Relaxed structures from a DFT study of interstitial O near the interface of amorphous Al2O3 on amorphous InGaZnO4

They can include metastable forms and reference structures, such as a clean host or a free molecule. Learned potentials proposed many of the starting structures, and made any amorphous part.

A periodic cell (Al52Ga20In20O159Zn20, charge -2), relaxed in r2SCAN:
271
Lattice="11 0 0 0 11 0 0 0 25.6374" pbc="T T T"
O 7.55 9.44 0.241
O 0.227 9.87 0.282
Ga 8.264 3.713 0.387
In 2.542 3.922 0.531
Zn 6.852 0.182 0.654
Zn 3.486 0.491 0.668
O 5.718 7.207 0.754
Ga 5.681 5.309 1.107
In 10.927 6.09 1.098
In 3.56 7.497 1.121
O 1.35 7.672 1.146
In 9.373 9.03 1.078
O 5.824 3.165 1.219
O 8.973 5.284 1.156
O 3.824 5.371 1.347
O 3.318 9.77 1.619
O 3.047 2.149 1.65
O 9.047 2.617 1.679
Zn 10.958 2.841 1.673
O 0.373 0.914 1.776
Zn 1.442 9.598 1.851
O 0.92 4.444 2.169
O 5.799 0.224 2.356
Ga 5.817 2.042 2.601
O 9.666 7.492 2.555
O 8.816 10.489 2.587
O 6.411 5.523 2.897
Zn 8.475 5.773 2.995
O 4.323 7.682 3.126
Ga 10.382 0.248 3.161
Ga 2.865 1.985 3.451
O 0.437 9.681 3.533
In 4.316 9.859 3.49
Zn 8.861 2.805 3.586
O 1.129 6.694 3.733
O 7.159 2.006 3.874
O 4.617 2.639 3.909
Zn 5.03 4.643 4.003
Ga 1.366 4.848 3.958
Ga 10.779 7.923 3.97
O 2.941 0.329 4.186
O 1.637 2.977 4.344
O 9.362 4.5 4.291
In 6.081 7.302 4.303
In 7.455 10.872 4.262
Zn 2.936 7.091 4.354
O 6.065 9.368 4.495
O 10.106 1.409 4.564
O 3.239 5.145 4.562
O 7.968 6.889 5.047
Zn 1.638 10.138 5.049
O 3.028 8.823 5.173
Ga 5.762 2.373 5.529
O 6.217 4.183 5.553
Zn 0.123 2.899 5.654
O 8.819 10.074 5.668
O 10.709 8.082 5.766
O 0.865 4.87 5.887
O 6.669 0.883 6.048
In 8.307 4.978 5.995
O 5.088 6.795 6.125
In 2.806 4.011 6.361
O 4.161 2.297 6.571
In 9.835 0.508 6.734
Zn 0.353 6.509 6.739
In 8.753 8.22 6.695
O 0.908 10.723 6.752
In 3.994 8.312 6.967
Zn 2.779 0.891 7.081
O 9.733 2.62 7.071
O 1.508 2.498 7.16
Zn 5.671 5.38 7.393
O 9.466 6.25 7.389
O 4.226 10.4 7.356
O 1.843 7.639 7.596
O 7.453 4.453 7.832
O 7.048 8.803 7.843
In 6.438 10.844 7.806
Ga 0.88 9.232 7.875
O 4.007 4.497 7.995
O 8.481 0.417 8.399
Ga 4.409 2.72 8.528
O 10.171 8.918 8.486
In 8.105 2.584 8.561
O 6.085 1.923 8.655
In 0.301 3.089 8.791
Zn 8.575 5.557 9.041
O 3.336 1.186 9.086
O 4.257 8.342 9.085
O 5.949 6.11 9.274
O 1.988 9.754 9.338
Ga 3.911 10.231 9.264
O 10.951 1.114 9.423
O 9.514 3.877 9.637
Zn 2.309 7.601 9.57
In 6.356 8.144 9.704
O 5.685 10.488 9.922
Zn 1.651 0.543 10.017
O 1.762 3.943 9.976
Ga 10.027 7.975 10.104
O 8.368 7.106 10.222
In 9.391 0.222 10.432
O 4.573 3.417 10.371
Ga 4.75 5.285 10.377
O 0.526 6.974 10.354
Zn 6.034 1.47 10.614
O 7.987 1.769 10.669
O 3.246 6.414 10.761
Ga 2.907 3.031 11.192
O 9.806 9.405 11.306
O 2.196 1.407 11.611
In 1.296 5.404 11.579
In 9.245 3.085 11.706
O 3.471 9.378 11.803
O 5.971 8.472 11.901
O 5.471 5.931 12.026
Zn 7.551 6.384 12.001
Ga 4.287 7.531 11.975
O 0.097 3.698 12.203
O 5.187 1.337 12.313
Zn 5.094 10.393 12.316
O 8.105 4.634 12.396
O 10.124 1.081 12.492
O 2.894 4.246 12.542
Ga 0.953 1.26 12.936
Ga 9.856 8.955 13.141
O 8.344 7.823 13.188
Ga 2.346 9.12 13.278
O 0.609 8.303 13.35
Zn 4.35 4.997 13.493
O 3.312 7.329 13.489
O 0.642 5.681 13.581
Ga 5.923 2.139 13.771
O 7.794 2.248 13.753
Ga 6.726 8.481 13.767
O 1.556 10.771 13.818
O 6.359 10.275 13.937
Al 0.209 4.032 14.007
O 5.919 3.955 14.118
Al 7.839 4.117 14.077
O 0.983 2.444 14.283
Al 0.682 7.04 14.629
O 9.553 10.046 14.582
In 9.358 1.17 14.704
O 9.562 3.846 14.67
O 3.132 9.256 15.03
O 7.581 5.59 15.051
O 5.746 7.549 15.052
O 5.301 1.45 15.416
O 4.162 5.701 15.422
Al 3.726 7.546 15.355
O 10.203 7.386 15.495
Al 1.983 10.475 15.564
Al 6.221 10.924 15.599
O 2.014 6.806 15.715
O 3.059 3.402 15.835
Al 5.913 5.498 15.815
O 0.727 4.287 15.919
Al 1.418 2.507 16.061
Al 2.473 5.075 16.098
Al 8.675 6.566 16.081
Al 9.833 9.069 16.114
O 7.84 0.384 16.159
O 2.289 0.995 16.307
O 8.164 8.319 16.322
O 0.54 9.695 16.298
O 10.548 1.931 16.406
Al 4.481 2.659 16.521
Al 9.931 3.788 16.538
O 5.521 9.617 16.463
O 8.274 3.071 16.829
O 5.638 4 16.841
Al 6.455 8.159 16.832
O 9.366 5.405 17.169
O 6.646 6.4 17.238
O 3.973 7.779 17.31
Al 8.12 1.429 17.513
O 2.801 10.172 17.784
Al 6.999 3.697 17.883
O 2.379 5.269 17.866
Al 4.419 9.514 17.922
O 1.511 2.594 18.03
Al 1.052 9.594 17.999
O 4.128 1.975 18.105
Al 2.564 1.023 18.232
Al 2.741 6.949 18.317
O 6.792 2.046 18.443
O 10.364 3.592 18.427
O 10.103 9.153 18.372
O 1.277 7.926 18.483
O 5.543 10.836 18.529
Al 10.873 1.832 18.591
O 0.792 0.196 18.717
O 9.303 0.878 18.654
O 6.527 8.393 18.666
Al 1.146 4.29 18.771
Al 7.107 6.673 19.025
Al 9.387 5.084 19.073
O 7.462 4.757 19.181
Al 10.599 7.53 19.209
Al 5.37 1.47 19.313
O 8.871 6.882 19.251
O 0.156 5.766 19.356
Al 9.416 10.355 19.551
O 4.372 9.172 19.847
Al 6.199 9.791 19.842
O 3.398 6.635 19.935
O 2.844 0.816 20.101
O 0.326 1.906 20.37
O 1.9 4.075 20.418
O 5.921 6.332 20.367
O 7.888 10.154 20.37
Al 1.03 0.211 20.607
O 5.877 2.911 20.619
O 9.563 4.683 20.835
Al 4.739 7.659 20.791
O 5.551 0.463 20.853
O 1.957 9.627 20.893
Al 3.604 10.438 20.922
Al 6.065 4.648 20.961
O 10.897 7.719 20.959
O 10.386 10.451 20.986
Al 2.829 5.43 21.082
Al 10.801 5.938 21.395
Al 1.169 2.869 21.521
O 6.162 8.739 21.498
O 4.277 4.671 21.818
Al 1.534 8.119 21.777
Al 6.522 1.712 21.857
O 1.535 6.221 21.987
O 3.502 7.975 22.1
Al 7.573 9.637 22.061
O 8.223 2.318 22.315
Al 8.962 4.129 22.386
O 7.195 4.822 22.391
O 0.968 0.486 22.462
O 2.589 2.486 22.639
O 0.035 3.61 22.627
O 3.815 10.865 22.737
Al 10.581 10.26 22.77
O 9.773 5.96 22.935
O 9.031 9.093 22.93
O 6.933 0.07 22.994
Al 4.075 3.367 22.992
O 5.543 2.384 23.21
Al 2.421 0.813 23.294
O 0.706 8.861 23.294
Al 9.298 7.461 23.685
Al 4.118 7.845 23.701
Al 5.306 10.78 23.714
Al 6.639 5.724 23.793
O 5.094 6.441 23.815
Al 8.671 1.71 23.922
O 9.982 0.515 24.191
O 7.628 7.146 24.238
Al 0.043 3.822 24.335
O 5.315 9.095 24.283
O 9.236 3.528 24.35
O 4.036 3.464 24.767
O 2.788 8.013 24.813
O 2.085 0.45 24.952
Al 1.001 8.38 25.018
Al 5.663 2.582 25.075
O 5.128 0.748 25.227
O 7.449 1.876 25.229
O 6.698 4.606 25.206
O 0.973 5.065 25.157
O 10.247 7.621 25.204
Al 6.534 8.174 25.197
O 0.555 2.517 25.404
Al 0.39 0.692 25.516

A periodic cell (Al52Ga20In20O159Zn20, charge -2), relaxed in r2SCAN:
271
Lattice="11 0 0 0 11 0 0 0 25.6374" pbc="T T T"
O 7.556 9.438 0.268
O 0.251 9.867 0.265
Ga 8.281 3.737 0.395
In 2.565 3.915 0.521
Zn 6.876 0.19 0.66
Zn 3.495 0.495 0.671
O 5.734 7.187 0.757
Ga 5.688 5.291 1.133
In 10.969 6.096 1.137
In 3.591 7.501 1.065
O 1.405 7.673 1.119
In 9.397 9.036 1.073
O 5.837 3.165 1.224
O 8.994 5.296 1.168
O 3.831 5.372 1.327
O 3.059 2.151 1.646
O 3.346 9.767 1.598
O 9.067 2.62 1.664
Zn 10.978 2.83 1.665
O 0.396 0.908 1.762
Zn 1.469 9.585 1.84
O 0.939 4.425 2.172
O 5.824 0.223 2.357
O 9.69 7.499 2.55
Ga 5.847 2.04 2.608
O 8.847 10.491 2.582
O 6.421 5.505 2.909
Zn 8.496 5.777 3.017
O 4.346 7.675 3.096
Ga 10.415 0.243 3.158
Ga 2.885 1.976 3.448
O 0.465 9.672 3.523
In 4.346 9.845 3.471
Zn 8.888 2.796 3.577
O 1.129 6.676 3.696
O 7.192 1.998 3.871
O 4.634 2.628 3.908
Zn 5.045 4.633 4.03
Ga 1.377 4.832 3.96
Ga 10.797 7.922 3.971
O 2.964 0.31 4.16
O 9.383 4.485 4.297
Zn 2.943 7.079 4.293
In 6.091 7.289 4.302
In 7.484 10.863 4.257
O 1.662 2.963 4.353
O 6.097 9.351 4.473
O 10.134 1.402 4.557
O 3.248 5.139 4.557
O 7.986 6.859 5.03
Zn 1.671 10.126 5.039
O 3.041 8.792 5.149
Ga 5.751 2.352 5.538
Zn 0.123 2.893 5.648
O 6.228 4.154 5.567
O 8.842 10.073 5.676
O 10.719 8.062 5.763
O 0.872 4.864 5.877
O 6.641 0.846 6.019
In 8.32 4.948 6.004
O 5.106 6.77 6.122
In 2.808 3.997 6.358
O 4.148 2.28 6.569
Zn 0.354 6.491 6.746
In 8.763 8.203 6.686
O 0.935 10.698 6.739
In 9.87 0.499 6.76
In 3.978 8.27 6.955
Zn 2.77 0.875 7.081
O 9.715 2.622 7.054
O 1.501 2.494 7.159
O 4.213 10.362 7.333
Zn 5.677 5.365 7.405
O 9.472 6.231 7.395
O 1.839 7.618 7.598
O 7.453 4.444 7.844
O 7.052 8.76 7.822
In 6.44 10.799 7.767
Ga 0.887 9.218 7.881
O 4.007 4.479 7.995
O 8.468 0.396 8.375
Ga 4.402 2.701 8.539
O 10.177 8.9 8.489
O 6.071 1.892 8.634
In 8.091 2.563 8.557
In 0.285 3.072 8.787
O 3.342 1.154 9.078
Zn 8.583 5.533 9.056
O 4.243 8.304 9.075
Ga 3.905 10.196 9.235
O 10.966 1.048 9.29
O 5.943 6.095 9.288
O 1.988 9.734 9.344
O 9.505 3.842 9.648
Zn 2.303 7.569 9.577
In 6.349 8.133 9.698
O 5.7 10.416 9.863
Zn 1.649 0.54 10.007
O 1.727 3.929 9.995
Ga 10.023 7.955 10.11
O 8.359 7.091 10.228
In 9.425 0.201 10.393
O 4.546 3.408 10.379
Ga 4.742 5.269 10.385
O 0.519 6.951 10.364
Zn 6.05 1.353 10.565
O 7.976 1.73 10.634
O 3.236 6.387 10.776
Ga 2.883 3.031 11.204
O 9.789 9.378 11.303
O 2.187 1.398 11.606
In 1.242 5.374 11.606
In 9.209 3.019 11.73
O 3.438 9.342 11.805
O 5.953 8.465 11.947
O 5.469 5.915 12.04
Zn 7.567 6.396 12.02
Ga 4.278 7.504 11.975
O 0.055 3.67 12.235
O 10.15 1.027 12.332
O 5.207 1.255 12.258
O 8.15 4.652 12.409
Zn 5.031 10.343 12.377
O 2.861 4.236 12.57
Ga 0.913 1.226 12.912
Ga 9.835 9.009 13.15
O 8.326 7.853 13.226
Ga 2.319 9.083 13.287
O 0.569 8.296 13.398
Zn 4.38 4.92 13.482
O 3.307 7.325 13.494
O 0.532 5.668 13.592
Ga 5.98 2.058 13.689
O 7.847 2.221 13.664
Ga 6.707 8.475 13.819
O 1.552 10.745 13.8
Al 0.152 4.002 14.038
O 6.246 10.233 14.038
O 5.933 3.865 14.05
Al 7.811 4.115 14.062
O 0.901 2.385 14.287
O 9.542 10.097 14.6
O 9.505 3.767 14.749
Al 0.608 7.012 14.658
In 9.301 1.243 14.894
O 7.529 5.609 15.027
O 3.12 9.239 15.062
O 5.705 7.702 15.207
O 5.284 1.44 15.321
Al 3.703 7.515 15.323
O 4.199 5.694 15.396
Al 1.945 10.46 15.55
O 10.162 7.377 15.572
O 1.998 6.766 15.681
Al 6.175 10.942 15.66
O 3.079 3.394 15.783
O 0.735 4.269 15.892
Al 5.92 5.534 15.887
Al 1.43 2.496 16.046
O 7.783 0.452 16.135
Al 2.462 5.048 16.062
Al 9.807 9.088 16.124
Al 8.603 6.559 16.152
O 2.28 0.974 16.279
O 0.505 9.72 16.316
Al 4.539 2.666 16.411
O 8.146 8.366 16.358
O 10.648 1.931 16.493
Al 9.898 3.705 16.614
O 5.697 3.993 16.822
O 5.524 9.816 16.854
O 8.326 2.862 16.998
Al 6.489 8.239 16.955
O 9.314 5.33 17.166
O 6.732 6.425 17.236
O 3.907 7.675 17.293
Al 7.951 1.112 17.808
O 2.386 5.239 17.841
O 2.751 10.144 17.762
O 4.222 1.815 17.906
Al 7.03 3.58 17.905
Al 4.21 9.293 17.907
O 1.607 2.613 18.04
Al 0.974 9.628 18.034
Al 2.612 1.013 18.166
Al 2.66 6.897 18.317
O 10.131 9.2 18.414
O 6.6 2.011 18.522
O 10.456 3.627 18.462
O 1.266 7.947 18.484
O 7.535 10.538 18.547
Al 10.937 1.855 18.575
O 0.916 0.25 18.784
O 9.421 0.997 18.804
Al 1.181 4.29 18.788
O 6.415 8.234 18.78
Al 9.414 5.069 19.072
Al 7.119 6.575 19.059
O 7.47 4.705 19.179
O 8.882 6.856 19.217
Al 10.576 7.569 19.22
O 0.189 5.8 19.382
Al 5.116 1.681 19.491
Al 9.146 10.345 19.515
O 4.508 9.358 19.711
Al 6.516 9.782 19.79
O 3.425 6.697 19.911
O 3.386 0.933 19.959
O 0.472 1.952 20.386
O 1.971 4.14 20.428
O 5.923 6.298 20.41
O 5.897 0.42 20.593
Al 0.809 0.214 20.657
O 5.74 2.933 20.719
Al 4.804 7.726 20.723
O 8.048 9.557 20.657
O 9.575 4.71 20.847
O 1.952 9.762 20.816
Al 3.62 10.439 20.878
O 10.902 7.773 20.96
O 10.243 10.512 21.012
Al 6.007 4.661 21.058
Al 2.856 5.515 21.11
Al 10.815 5.983 21.393
Al 1.233 2.952 21.537
O 5.995 8.713 21.68
Al 6.598 1.651 21.831
Al 1.528 8.198 21.755
O 4.262 4.711 21.884
O 1.548 6.292 21.987
O 3.47 8.102 22.006
O 8.245 2.333 22.312
Al 7.495 9.464 22.263
Al 8.967 4.176 22.401
O 7.185 4.821 22.432
O 0.938 0.454 22.482
O 2.62 2.457 22.609
O 0.091 3.664 22.637
O 3.866 10.919 22.659
Al 10.496 10.25 22.797
O 9.774 5.973 22.938
O 6.917 0.05 22.979
Al 4.107 3.326 22.979
O 9.023 9.087 23.133
O 5.563 2.312 23.195
Al 2.417 0.79 23.262
O 0.707 8.887 23.276
Al 4.143 7.931 23.61
Al 5.308 10.828 23.727
Al 6.612 5.748 23.819
O 5.089 6.509 23.781
Al 9.311 7.435 23.761
Al 8.701 1.75 23.931
O 9.981 0.538 24.213
O 9.259 3.552 24.345
Al 0.07 3.84 24.346
O 7.622 7.149 24.267
O 5.317 9.146 24.324
O 4.066 3.454 24.747
O 2.814 8.045 24.749
O 2.115 0.444 24.928
Al 1.032 8.384 24.995
Al 5.685 2.58 25.077
O 5.14 0.764 25.248
O 7.465 1.892 25.222
O 6.698 4.612 25.211
O 0.998 5.074 25.173
O 10.293 7.594 25.238
Al 6.525 8.187 25.225
O 0.587 2.517 25.391
Al 0.414 0.689 25.504

A periodic cell (Al52Ga20In20O159Zn20), relaxed in r2SCAN:
271
Lattice="11 0 0 0 11 0 0 0 25.6374" pbc="T T T"
O 7.585 9.486 0.214
O 0.273 9.896 0.294
Ga 8.284 3.833 0.473
In 2.573 3.952 0.59
Zn 6.9 0.224 0.668
Zn 3.538 0.513 0.678
O 5.711 7.247 0.696
Ga 5.703 5.366 1.132
In 3.574 7.535 1.121
O 1.38 7.702 1.141
In 9.402 9.073 1.085
O 5.885 3.193 1.234
O 8.985 5.383 1.23
In 10.955 6.137 1.151
O 3.853 5.411 1.374
O 3.344 9.792 1.617
O 3.098 2.163 1.668
O 9.076 2.672 1.682
Zn 10.988 2.866 1.699
O 0.412 0.947 1.793
Zn 1.471 9.614 1.873
O 0.947 4.47 2.187
O 5.799 0.254 2.328
Ga 5.826 2.065 2.613
O 9.704 7.564 2.576
O 8.834 10.545 2.567
O 6.425 5.57 2.907
Zn 8.505 5.862 3.077
O 4.346 7.713 3.124
Ga 10.406 0.276 3.168
Ga 2.889 2.007 3.469
O 0.467 9.722 3.549
In 4.339 9.884 3.492
Zn 8.87 2.84 3.595
O 1.139 6.72 3.73
O 7.178 2.021 3.871
O 4.638 2.672 3.922
Zn 5.045 4.676 4.009
Ga 1.385 4.875 3.98
Ga 10.812 7.97 3.999
O 2.979 0.354 4.206
O 9.4 4.515 4.316
Zn 2.95 7.118 4.343
In 6.092 7.335 4.319
In 7.479 10.899 4.261
O 1.656 3.001 4.35
O 6.09 9.4 4.493
O 10.118 1.434 4.567
O 3.256 5.176 4.582
O 7.998 6.899 5.021
Zn 1.673 10.174 5.061
O 3.047 8.84 5.18
Ga 5.781 2.398 5.535
Zn 0.134 2.929 5.65
O 6.235 4.209 5.556
O 8.842 10.08 5.647
O 10.739 8.111 5.795
O 0.882 4.892 5.901
In 8.322 4.988 6.003
O 6.7 0.915 6.055
O 5.124 6.822 6.144
In 2.822 4.038 6.377
O 4.178 2.323 6.579
In 9.845 0.527 6.706
In 8.766 8.241 6.694
Zn 0.359 6.52 6.753
O 0.92 10.748 6.758
In 3.995 8.319 6.978
Zn 2.79 0.912 7.078
O 9.752 2.632 7.076
O 1.525 2.516 7.157
Zn 5.685 5.386 7.389
O 9.464 6.274 7.395
O 4.247 10.413 7.364
O 1.857 7.647 7.603
O 7.459 4.455 7.835
In 6.437 10.862 7.802
O 7.064 8.832 7.853
Ga 0.884 9.239 7.854
O 4.022 4.516 8.027
O 8.49 0.425 8.38
In 8.113 2.586 8.543
Ga 4.416 2.725 8.527
O 10.178 8.934 8.485
O 6.092 1.926 8.655
In 0.308 3.092 8.777
Zn 8.57 5.562 9.037
O 3.336 1.2 9.091
O 4.267 8.354 9.103
O 5.963 6.114 9.281
O 1.992 9.759 9.329
Ga 3.91 10.246 9.26
O 10.948 1.143 9.468
O 9.522 3.889 9.627
Zn 2.301 7.617 9.575
In 6.364 8.146 9.692
Zn 1.648 0.542 10.011
O 1.775 3.92 9.983
O 5.664 10.511 9.976
Ga 10.03 7.96 10.075
O 8.365 7.103 10.228
Ga 4.737 5.285 10.344
In 9.373 0.2 10.389
O 4.59 3.413 10.382
O 0.524 6.96 10.35
Zn 6.032 1.526 10.615
O 7.989 1.761 10.666
O 3.238 6.409 10.759
Ga 2.924 3.005 11.194
O 9.794 9.392 11.279
O 2.213 1.38 11.623
In 1.297 5.373 11.551
In 9.257 3.085 11.656
O 3.453 9.375 11.81
O 5.954 8.48 11.912
O 5.46 5.931 12.022
Zn 7.538 6.354 11.976
Ga 4.268 7.537 11.952
O 0.098 3.662 12.205
Zn 5.098 10.413 12.204
O 5.171 1.361 12.316
O 8.066 4.59 12.383
O 10.111 1.067 12.509
O 2.889 4.216 12.554
Ga 0.948 1.251 12.918
Ga 9.847 8.919 13.082
O 8.318 7.793 13.189
O 0.613 8.3 13.339
Ga 2.35 9.136 13.291
Zn 4.35 5.001 13.453
O 3.323 7.345 13.493
O 0.642 5.653 13.553
Ga 6.71 8.502 13.727
Ga 5.894 2.145 13.773
O 7.759 2.234 13.814
O 1.534 10.764 13.841
O 6.337 10.29 13.934
Al 0.193 4.013 13.998
Al 7.836 4.102 14.066
O 5.896 3.95 14.209
O 0.931 2.406 14.297
O 9.491 10.009 14.516
In 9.387 1.146 14.648
Al 0.694 7.014 14.584
O 9.541 3.878 14.679
O 7.523 5.594 15.03
O 3.099 9.243 15.096
O 5.681 7.83 15.153
Al 3.709 7.512 15.322
O 5.276 1.412 15.422
O 4.204 5.693 15.397
O 10.202 7.349 15.436
Al 6.283 10.973 15.531
Al 1.92 10.458 15.584
O 2.011 6.752 15.687
O 3.04 3.363 15.835
Al 5.892 5.267 15.826
O 0.708 4.256 15.916
Al 8.706 6.508 16.018
Al 9.788 9.029 16
Al 1.377 2.48 16.063
Al 2.457 5.033 16.076
O 7.867 0.335 16.169
O 2.274 0.977 16.329
O 8.166 8.242 16.332
O 0.444 9.702 16.304
O 10.493 1.91 16.401
Al 4.41 2.554 16.535
Al 9.909 3.767 16.534
O 5.617 9.736 16.703
O 8.238 3.053 16.85
Al 6.474 8.02 16.836
O 5.568 3.872 16.92
O 9.338 5.379 17.168
O 6.565 6.266 17.236
O 3.903 7.682 17.288
Al 8.147 1.404 17.5
O 2.355 5.195 17.849
O 2.674 10.136 17.794
Al 6.971 3.619 17.913
O 1.475 2.565 18.04
Al 4.131 9.28 17.967
Al 0.91 9.566 18.021
O 5.551 10.506 18.027
O 4.111 1.859 18.14
Al 2.481 0.993 18.259
Al 2.651 6.857 18.32
O 6.739 1.923 18.422
O 10.337 3.572 18.431
O 1.231 7.889 18.45
O 10.083 9.129 18.463
Al 10.835 1.826 18.643
O 6.542 8.267 18.628
O 0.721 0.186 18.736
O 9.27 0.886 18.698
Al 1.123 4.251 18.785
Al 7.086 6.559 19.017
Al 9.393 5.045 19.093
O 7.422 4.656 19.235
Al 10.56 7.498 19.224
O 8.84 6.809 19.265
Al 5.324 1.662 19.416
O 0.157 5.744 19.353
Al 9.404 10.358 19.581
O 4.313 9.045 19.737
Al 6.183 9.624 19.753
O 3.361 6.571 19.92
O 2.748 0.83 20.106
O 5.328 0.18 20.329
O 7.832 10.12 20.286
O 0.277 1.913 20.404
O 1.877 4.039 20.43
O 5.894 6.276 20.358
Al 0.996 0.21 20.631
O 5.949 2.797 20.713
Al 4.696 7.585 20.782
Al 3.603 10.438 20.824
O 9.587 4.67 20.856
O 1.944 9.62 20.864
Al 6.08 4.628 21.003
O 10.889 7.707 20.962
O 10.342 10.473 21.033
Al 2.811 5.384 21.089
Al 10.817 5.939 21.405
O 6.127 8.7 21.41
Al 1.146 2.849 21.563
O 4.29 4.609 21.772
Al 1.523 8.127 21.782
O 1.541 6.213 21.994
Al 7.527 9.631 21.986
Al 6.718 1.859 22.071
O 3.49 7.98 22.078
O 8.37 2.376 22.447
O 7.22 4.809 22.408
O 0.974 0.508 22.468
Al 9.04 4.209 22.453
O 3.849 10.924 22.636
O 6.777 0.132 22.734
O 2.6 2.512 22.665
O 0.045 3.639 22.682
Al 10.564 10.298 22.811
O 9.769 5.991 22.936
O 8.969 9.145 22.93
Al 4.071 3.405 23.057
Al 2.446 0.822 23.276
O 5.601 2.509 23.259
O 0.681 8.876 23.29
O 5.077 6.404 23.724
Al 9.299 7.505 23.69
Al 4.13 7.834 23.679
Al 5.276 10.79 23.68
Al 6.645 5.742 23.802
Al 8.85 1.851 24.082
O 10.047 0.551 24.248
O 7.625 7.172 24.218
O 5.359 9.1 24.201
Al 0.122 3.878 24.393
O 9.31 3.626 24.467
O 4.053 3.486 24.817
O 2.81 8.049 24.793
O 2.148 0.455 24.938
Al 1.018 8.404 25.023
Al 5.7 2.613 25.116
O 5.154 0.766 25.18
O 7.485 1.874 25.219
O 6.731 4.657 25.235
O 1.025 5.129 25.199
O 10.252 7.66 25.206
Al 6.568 8.227 25.186
O 0.629 2.546 25.426
Al 0.472 0.713 25.553
